compound	symmetry	functional	density [g/cm³]	energy above competing phases [meV/atom]	cohesive energy [eV/atom]	states at Fermi level [per eV per atom]
MgTiNi<sub>2</sub>	Fm-3m, cubic	r2SCAN	5.91	78	4.19	0.74